Simulation summary

When Al2CaB2O7 (No. 155) is calculated with SCAN (remark: doubtful), the mh* (harmonic average over directions) is 4.447 m_0.